Formula & Space group & System & Functional & Remark & Result \\
\hline
Sn₅S₇ & P3̄m1 & - & rev-vdW-DF2 & - & density of electronic states g(E) within roughly 0.4 eV on either side of the Fermi level 0.423 states/eV per atom \\
ordered In₀.₂₅Al₀.₇₅N & R3m & - & r²SCAN & - & modulus of rigidity (Hill average) 100.6 GPa; aggregate Young's modulus Y (VRH) 256.1 GPa; C11 347.7 GPa; C12 111.2 GPa; C13 86.89 GPa \\
Cu₂SiSe₃ & P2₁/c & under biaxial strain of +1.5% in the (001) plane, other dimensions fixed & M11 & doubtful: the k-points may have missed a band edge, or a crossing of bands & calculated VBM–CBM gap 6.51 eV \\
Hf2In2C & R-3m & +1.5% biaxial strain in the (0001) plane & HSE06 & - & atomic volume 20.0 Å³ per atom \\
Nb₅MoSi₂ & P4̄m2 & - & PET-OMat-S (machine-learned potential) & - & C44 70.27 GPa; VRH Poisson's ratio 0.316; isotropic aggregate V_P 5.986 km s⁻¹; polycrystalline transverse sound velocity 3.107 km s⁻¹; Debye temperature from elastic wave velocities 406.9 K \\
In₃Se & Imm2 & - & PBEsol & doubtful: it relaxed to a cell whose proportions differ from the given one's by over 8% & density of electronic states g(E) within roughly 0.2 eV on either side of the Fermi level 0.320 states/eV per atom; ⟨v_F⟩ 8.943 10⁵ m/s \\
Be₄MgTe₅ & I4̄m2 & - & PBEsol0 & - & calculated minimum direct energy gap 3.405 eV; median optical transition energy 6.599 eV \\
LaZrAgN & Cmcm & - & r²SCAN & - & longest Zr–neighbour distance in the first coordination sphere 2.282 Å \\